Calculated properties

Task: estimate the LDA result for a two-dimensional structure of cadmium(II) bromide.
Answer: average in-plane Young's modulus of the sheet 28.36 N/m

Task: estimate the GGA-PBEsol result for orthorhombic TiGe2O6 (C222, no. 21).
Answer: mass per unit volume 3.015 g cm⁻³, mean nearest-neighbour distance 1.747 Å, unit-cell edge length a 5.412 Å, cell length b 9.735 Å, length of lattice vector c 6.045 Å and average Ti-site bond length (4 nearest neighbors) 1.798 Å

Q: What does GGA-PBE give for trigonal HgSiNBi (P3m1, no. 156) (remark: without LO-TO splitting)?
A: The maximum zone-center phonon frequency (no LO-TO splitting) is 782 cm⁻¹.

Q: What does CHGNet 0.3.0 (machine-learned potential) give for hexagonal LaRu3Si2 (P6/mmm, no. 191) (pressurized to 8 GPa) (remark: without LO-TO splitting)?
A: The maximum zone-center phonon frequency (no LO-TO splitting) is 370 cm⁻¹.

Task: estimate the PET-MAD-S 1.6 (machine-learned potential) result for tetragonal Ga3As2Sb (I-4m2, no. 119).
Answer: Hill-averaged shear modulus G_H 37.21 GPa, isotropic Young's modulus in the Voigt–Reuss–Hill (VRH) scheme 92.01 GPa, elastic constant C11 114.0 GPa, elastic constant C12 19.70 GPa, elastic constant C13 40.80 GPa and elastic constant C33 92.89 GPa

Q: What does CHGNet 0.3.0 (machine-learned potential) give for rock salt lanthanum arsenide (Fm-3m, no. 225) (-3.6% (001) biaxial strain, out-of-plane dimension fixed)?
A: The minimum optical phonon frequency ω_min at the Γ point (imaginary modes negative) is 74.45 cm⁻¹.

Q: What does PW91 give for tetragonal ordered TiPtGe0.5Si0.5 (P-4m2, no. 115) ((001)-plane biaxial strain: +0.75%)?
A: The ΔE vs. the undeformed cell is 1.062 meV per atom and the average in-plane stress (tensile positive) is 1.306 GPa.

Task: estimate the GGA-PBE result for tetragonal MoNbRu2 (I4/mmm, no. 139) ([001]–[110] shear strain: +5.4%).
Answer: density of states within about 0.2 eV of the Fermi energy 1.246 states/eV per atom, mean Fermi velocity ⟨v_F⟩ 4.294 10⁵ m/s, ΔE vs. the undeformed cell 14.97 meV per atom and shearing stress (τ) 5.512 GPa

Task: estimate the GGA-PBEsol result for tetragonal CuZn2GaS4 (I-42m, no. 121) (uniaxial strain ∥ [001]: +1%) (remark: doubtful).
Answer: ⟨ε_∞⟩ 7.279 and n_∞ (orientational average) 2.698

Q: What does LDA give for LiBS2 (P3m1)?
A: The E_form is -0.66 eV/atom.

Q: What does GGA-PBEsol give for tetragonal ordered InTe0.6S0.4 (I4/mmm, no. 139)?
A: The density of states within about 0.2 eV of the Fermi energy is 0.398 states/eV per atom.

Task: estimate the GGA-PBEsol result for tetragonal ZrWC (P42/mcm, no. 132).
Answer: mass per unit volume 12.17 g cm⁻³, mean nearest-neighbour distance 2.407 Å, unit-cell edge length a 5.521 Å and length of lattice vector c 5.140 Å

Q: What does GGA-PBE give for cubic AgCu2In (F-43m, no. 216) (pressurized to 2 GPa)?
A: The calculated bandgap is 0.00 eV.

Q: What does r²SCAN give for TiPt3Si4 (Pm)?
A: The density of states within about 0.2 eV of the Fermi energy is 0.513 states/eV per atom.

Task: estimate the GGA-PBE result for double perovskite Cs2AgInF6.
Answer: calculated minimum direct energy gap 2.094 eV

Q: What does GGA-PBEsol give for monoclinic ordered Mg0.25Cd0.25Zn0.5O (Cm, no. 8)?
A: The E_form is -1.65 eV/atom.

Q: What does GGA-PBEsol give for orthorhombic HfZr2NbO8 (Pmm2, no. 25) (+2% (001) biaxial strain, out-of-plane dimension fixed) (remark: doubtful)?
A: The density of states within about 0.4 eV of the Fermi energy is 0.251 states/eV per atom.

Q: What does non-SCC DFTB+LJ (tight binding) give for hexagonal boron nitride (P63/mmc, no. 194) ((0001)-plane biaxial strain: +0.5%) (remark: doubtful)?
A: The directionally averaged hole effective mass (harmonic mean) is 0.987 m₀.

Q: What does GGA-PBE give for monoclinic PtPdNi2Si4 (Pm, no. 6) (uniaxial strain ∥ [010]: -0.75%)?
A: The cell volume per atom is 13.8 Å³ per atom.

Q: What does r²SCAN give for monoclinic Hf4Zr2CS5 (Cm, no. 8)?
A: The density of states within about 0.4 eV of the Fermi energy is 0.362 states/eV per atom.

Task: estimate the WC result for tetragonal B2NAs (P-4m2, no. 115).
Answer: cell volume per atom 9.5 Å³ per atom

Q: What does LDA give for thiospinel CuIr2S4 (Fd-3m)?
A: The E_form is -0.55 eV/atom.

Task: estimate the GGA-PBE result for trigonal Ga2AlN3 (P3m1, no. 156) ([1-100]–[0001] shear strain: +4.5%).
Answer: effective mass of electrons 0.19 m₀

Task: estimate the PBE+U result for orthorhombic LuEu2Ge3 (Fddd, no. 70).
Answer: net spin moment 2.38 μ_B/atom

Q: What does GGA-PBEsol give for AlScN2 (C2/m)?
A: The E_form is -1.65 eV/atom.

Task: estimate the GGA-PBEsol result for trigonal CSi5 (P3m1, no. 156).
Answer: E_form 0.27 eV/atom

Task: estimate the GGA-PBE result for CsCl-type cesium hydride ([110]–[001] shear strain: +0.75%) (remark: doubtful).
Answer: effective mass of electrons 0.38 m₀

Task: estimate the LDA result for Nb3VO8 (Cmmm) (remark: not the ground state; doubtful: it includes the strain energy of another functional's geometry).
Answer: E_form -2.91 eV/atom

Task: estimate the GGA-PBE result for rhombohedral ordered InP0.2Sb0.8 (R3m, no. 160) (uniaxial strain ∥ [0001]: -1.5%).
Answer: average Poisson strain 0.353 %

Task: estimate the GGA-PBE result for hexagonal Mg4CoCu (P6222, no. 180).
Answer: E_form -0.02 eV/atom

Q: What does GGA-PBE give for monoclinic TaNbO5 (Pm, no. 6)?
A: The calculated bandgap is 1.77 eV.

Q: What does r²SCAN give for monoclinic ordered GeSe0.25Te0.75 (C2/m, no. 12) (pressurized to 8 GPa)?
A: The maximum first-shell bond length around selenium is 2.757 Å and the ΔV/V is -11.02 %.